DFT results

U2RuGa8 intermetallic (P4/mmm) / LDA (remark: not the ground state) / electronic density of states near the Fermi level (within about 0.4 eV): 1.195 states/eV per atom / largest local magnetic moment (spin contribution): 0.001 μB
Au7Ag6 (R-3m), Pb substituting for Ag (16-fold site), 1 in 24 / rMS-RPBEl / electronic density of states near the Fermi level (within about 0.4 eV): 0.272 states/eV per atom
Ti2Pt3Zn2 intermetallic (R-3m), Ga_Zn defect, 1 out of 8 / mBEEF / electronic density of states near the Fermi level (within about 0.4 eV): 0.522 states/eV per atom
scandium vanadium indium nitride Sc2VInN (P4/mmm) / r²SCAN+D3(BJ) / electronic density of states near the Fermi level (within about 0.4 eV): 0.538 states/eV per atom / DOS spin polarization near E_F: 16.11 % / largest local magnetic moment (spin contribution): 1.660 μB
Zr2N2Te (P-3m1) / HISS / electronic density of states near the Fermi level (within about 0.4 eV): 0.063 states/eV per atom
Mg3AuZn8 intermetallic (Cm), Au_Zn^× defect (site 3 of 4), 36-site supercell / r²SCAN / electronic density of states near the Fermi level (within about 0.4 eV): 0.224 states/eV per atom
Fe2Pt5Ni3 intermetallic (P4/mmm), Ir_Pt defect (site 2 of 3), doped with 4% iridium / r²SCAN+rVV10 / electronic density of states near the Fermi level (within about 0.4 eV): 0.902 states/eV per atom / DOS spin polarization near E_F: -56.23 % / net spin magnetization integrated over the cell: 55.55 μB / largest local magnetic moment (spin contribution): 3.296 μB
Ni5Cu3In4 intermetallic (P2/m), V_Cu^× defect (next to 2 Cu, 4 In and 6 Ni), 24-site supercell / r²SCAN-L / electronic density of states near the Fermi level (within about 0.4 eV): 0.528 states/eV per atom
iridium monoboride (IrB) (Pnma) / OFR2 (remark: doubtful) / electronic density of states near the Fermi level (within about 0.4 eV): 0.139 states/eV per atom
chromium nitride Cr3N (P312), He_i^× defect, 24-site supercell / HSE03 / electronic density of states near the Fermi level (within about 0.4 eV): 0.572 states/eV per atom
NbTaSi3C5 (P3m1), N_C defect (site 3 of 5), doped with 20% nitrogen / GGA-PBEsol / electronic density of states near the Fermi level (within about 0.4 eV): 0.309 states/eV per atom
U3Bi4 intermetallic (I-43d) / HSE / electronic density of states near the Fermi level (within about 0.4 eV): 0.657 states/eV per atom / DOS spin polarization near E_F: 24.29 % / largest local magnetic moment (spin contribution): 2.632 μB; vs observed: ordered moment 2.31 μB (Th3P4 type, for U, U5-6 sites, net moment along [001])